Calculated properties

With rev-vdW-DF2, we obtain for adsorbed BHF₂ on Mo(321) a shortest bond from adsorbate B to surface Mo of 2.40 Å, a shortest bond from adsorbate H to surface Mo of 1.86 Å, a shortest bond from adsorbate F to surface Mo of 2.26 Å, a longest F-B bond length within the adsorbate of 1.47 Å and a B-H bond length within the adsorbate of 1.35 Å.